First-principles data

HSE06 predicts that monoclinic HfO2, space group P21/c, doped with ytterbium (18.8% of cation sites) and containing 4.69% compensating oxygen vacancies (stress-free, one quasi-random Hf26Yb6O61 cell) (remark: not checked against measurements) has a shortest edge of the pseudocubic cell of 5.189 Å, a middle edge of the pseudocubic cell of 5.196 Å and a longest edge of the pseudocubic cell of 5.332 Å.
ωB97M-V without VV10//ωB97X-D3(BJ) gives gaseous H2SO4 (name: sulfuric acid) a dipole moment of 3.18 D.
harmonic transition-state theory on r2SCAN+rVV10//rev-vdW-DF2 gives NiO(CH2CHCH2)(ads) → Ni(CH2CHCH2)(ads) + O(ads) on the Ni(111) surface (remark: the same calculation in rev-vdW-DF2 missed its lab check on barriers; the saddle has no imaginary mode on a rigid slab) a log10 of the forward rate constant in s⁻¹ (200 °C) of 7.4, a log10 of the forward rate constant in s⁻¹ (300 °C) of 8.4, a log10 of the forward rate constant in s⁻¹ (400 °C) of 9.0 and a log10 of the backward rate constant in s⁻¹ (300 °C, per site at unit coverages) of 11.6.
r2SCAN predicts that an O atom (bonded to 3 Ga; 3.50 Å from the defect) at interstitial H (charge +1; as a hydroxyl; nearest metals Zn at 2.4 Å, Ga at 2.4 Å, In at 2.4 Å, Ga at 2.8 Å and In at 2.8 Å) in amorphous 1:2:1 indium-gallium-zinc oxide (remark: not checked against measurements; a learned potential made the glass; without the cell's charged background, about 0.2 eV higher per unit of positive charge; with the core hole its sign may differ) has an initial-state O 1s binding-energy shift (relative to its element's mean in the defect-free film) of 0.69 eV and an initial-state O 1s binding-energy shift (relative to the same atom without the defect) of 0.01 eV.
r2SCAN with HSE06 band edges gives the Si(Se) defect in zinc-blende ZnSe [F-43m] (in the growth that favours it most, with chemical potentials relative to the elements of 0 eV for Si and -1.7 eV for Se) (remark: an unsure finite-size correction; not checked against measurements) a formation energy with Fermi level at valence band top (charge +4) of 1.37 eV.
r2SCAN-D4//ωB97X-D3(BJ) gives the pre-reaction complex of the gas-phase protolysis MoO2I2 + HCOOH → MoO2(HCOO)I + HI (singlet) (remark: not checked against measurements) an enthalpy at 298 K relative to the separated reactants of -45.2 kJ/mol.
rev-vdW-DF2 gives the reaction AlHI2* → AlHI* + I* on Mo(110) (remark: this method missed its lab check; a bond is so stretched that an adsorbate may be little more than its pieces) an activation barrier from the adsorbed reactant of 0.17 eV.
PBEsol gives Co solutes at the symmetric Σ11 (113)[1-10] tilt boundary in fcc Rh (substituting for Rh, 1.19 solute atoms per nm²) a magnetic moment of the Co solute of 1.72 μB.
rev-vdW-DF2 gives (CH3)3CNH2 adsorbed on the Ru(0001) surface with 2.5 preadsorbed acetylacetonate ligands per nm² (1.59 nm² cell, acac: acetylacetonate) a net Bader charge on the adsorbate of 0.15 e, a work function change on adsorption of -0.28 eV and a highest harmonic wavenumber of the adsorbate of 3376 cm-1.
HSE06 gives Ti on Mo's site in 2H-MoSe2 [P63/mmc] (remark: a lower state may be missing; this method missed its lab check) a highest stable charge of 0.00 e.
r2SCAN+rVV10 with PBEsol's Born charges and ε∞ predicts that the 8-formula-unit BaTiO3 perovskite supercell with 7 Zr substituted for Ti (one quasi-random cell, stress-free, space group P1, pseudocubic axes a ≤ b ≤ c, single domain at 0 K and fixed strain) (remark: this method missed its lab check; functionals disagree on whether it's polar; the cell is polar, so this may be a frozen ferroelectric's response; its symmetry isn't settled) has a mean static permittivity of 134, a static permittivity along a of 131, a static permittivity along b of 134 and a static permittivity along c of 136.
ωB97X-D3(BJ) predicts that gaseous BMe⁺ (doublet, cation of: methylboron) has a Hirshfeld charge on the B atom of 0.67 e, a Hirshfeld charge on the methyl ligand of 0.33 e, a Hirshfeld spin population on the B atom of 0.86 and a Hirshfeld spin population on the methyl ligand of 0.14.
r2SCAN ΔSCF on r2SCAN+rVV10 geometries gives a C atom (bonded to O and Mo; C-O 1.14 Å, C-Mo 2.11 Å; one of 2 alike) of intact adsorbed Mo(CO)6 on unpassivated silicon (100) in the p(2×2) tilted-dimer structure (coverage 0.85 per nm²) (remark: not checked against measurements; at best metastable, as a reacted form is lower) an initial-state part of the C 1s shift (relative to C bonded to O and Mo in gaseous hexacarbonylmolybdenum) of 0.55 eV.
rev-vdW-DF2 predicts that Zr substituting for one Si atom at a depth of 1.4 Å in Si-terminated NiSi2(111) (remark: this method missed its lab check on pure metals; a host atom moved far off its site) has a substitution energy (Zr taken from solid Zr, Si returned to solid Si) of 0.38 eV and a segregation energy (from the like site 4.6 Å deep, negative if this site is favored) of 0.27 eV.
harmonic transition-state theory on r2SCAN+rVV10//rev-vdW-DF2 gives scission of surface-bound CH3C into surface-bound CH3 and a carbon adatom on the Co/Si termination of CoSi(100) (remark: the same calculation in rev-vdW-DF2 missed its lab check on barriers; the slab's lower magnetic state isn't used) a log10 of the forward rate constant in s⁻¹ (200 °C) of -9.6, a log10 of the forward rate constant in s⁻¹ (300 °C) of -5.6 and a log10 of the forward rate constant in s⁻¹ (400 °C) of -2.7.
LDA predicts that Y-substituted wurtzite Al0.67Sc0.33N (16.7% cation-site substitution) (stress-free, one quasi-random Al24Sc16Y8N48 cell, uniform polarization reversal through the layered hexagonal structure) (remark: not checked against measurements) has a switching barrier of 54.1 meV per formula unit and an energy of the reversed state relative to the start, with the dopants left in place of 0.2 meV per formula unit.
LAK on r2SCAN geometries predicts that an O atom (bonded to 2 Ga and 1 Zn; 3.15 Å from the defect) at an O vacancy (charge 0; the missing O was bonded to 2 Ga and 1 Zn; nearest metals Ga at 1.5 Å, Ga at 1.6 Å, Zn at 1.9 Å, Zn at 3.1 Å and Ga at 3.7 Å) in amorphous InGaZnO4 of low density (5.24 g/cm³) (remark: such values missed their lab check; a learned potential made the glass) has a quadrupole coupling C_Q of ¹⁷O of 3.68 MHz.
LAK on r2SCAN geometries gives a Zn atom (neighbours O at 1.92, 1.93, 1.93 and 1.99 Å; nearest metal Zn at 3.12 Å; 2.47 Å from the defect) at interstitial H (charge +1; as a hydroxyl; nearest metals Zn at 2.5 Å, Zn at 2.5 Å, Zn at 2.5 Å, Zn at 2.6 Å and Zn at 2.7 Å) in amorphous In-Zn mixed oxide with a molar In-to-Zn ratio of 1:5 (remark: such values missed their lab check; a learned potential made the glass) a quadrupole coupling C_Q of ⁶⁷Zn of -11.5 MHz and a field-gradient asymmetry η of 0.56.
LAK on r2SCAN geometries predicts that an O atom (bonded to 2 In, 1 Ga and 1 Zn; 3.94 Å from the defect) at interstitial H (charge -1; as a hydroxyl; nearest metals In at 2.7 Å, In at 2.7 Å, In at 3.0 Å, In at 3.3 Å and In at 3.5 Å) in amorphous 3:1:1 indium-gallium-zinc oxide (remark: such values missed their lab check; a learned potential made the glass; it may ionize in a larger cell; metals trap two of the electrons, and in HSE06 such forms are almost never as stable as charge +1) has a quadrupole coupling C_Q of ¹⁷O of 2.18 MHz.
rev-vdW-DF2 predicts that the B in-diffusion saddle point for the Al termination of RuAl(100) (1.4 B atoms/nm², between its most stable site on the surface and that up to 2.15 Å deep) has a vibrational frequency of B in the fixed host (lower of two modes across the path) of 553 cm⁻¹ and a vibrational frequency of B in the fixed host (higher of two modes across the path) of 854 cm⁻¹.
a collision-limit estimate on r2SCAN-D4//PBE0-D3(BJ) predicts that the gas-phase reaction Li(NEt2) → Li + NEt2 (remark: not checked against measurements) has a log10 of an upper bound on the high-pressure rate constant in s⁻¹ (200 °C) of -8.3, a log10 of an upper bound on the high-pressure rate constant in s⁻¹ (300 °C) of -4.0 and a log10 of an upper bound on the high-pressure rate constant in s⁻¹ (400 °C) of -1.0.
PBE0-D3(BJ) on r2SCAN+rVV10 geometries predicts that the reaction Zn-O + H2O → Zn-OH + H-O of one molecule with one Zn-O bond in amorphous Zn2SiO4 network (at one 1.96 Å bond picked as typical, with the attacked Zn bonded to 4 O, and the leaving O to 1 Si and 2 Zn at angles of 113° and 121° to the bond) (remark: a learned potential made the glass) has a calculated gap of the cell at Γ (before the molecule comes) of 4.85 eV, a calculated gap of the cell at Γ (with the molecule beside it, before it reacts) of 4.96 eV, a calculated gap of the cell at Γ (at the transition state) of 4.97 eV and a calculated gap of the cell at Γ (in the product) of 4.87 eV.
scalar-relativistic Hartree-Fock gives an isolated pair of neutral He and La atoms (lowest electronic state found, relative to the separate atoms) (remark: not checked against measurements) an interaction energy (0.35 Å apart) of 675.3 eV, an interaction energy (0.4 Å apart) of 491.2 eV, an interaction energy (0.45 Å apart) of 369.3 eV, an interaction energy (0.5 Å apart) of 283.1 eV, an interaction energy (0.6 Å apart) of 172.0 eV and an interaction energy (0.7 Å apart) of 107.0 eV.
r2SCAN+rVV10 predicts that the reaction O-Hf(C5H5)(NMe2)2* + H2O → O-Hf(C5H5)(NMe2)(OH)* + HNMe2 (co-reactant's ligand exchange; following O-H* + HfCp(NMe2)3 → O-Hf(C5H5)(NMe2)2* + HNMe2; the grafted Hf is bonded to one O of the surface) on amorphous Ta2O5 with 4.7 OH/nm² (1.27 nm² cell) (remark: one patch of a glass that a learned potential made) has a lower bound on the transition state's imaginary frequency of 484 cm-1.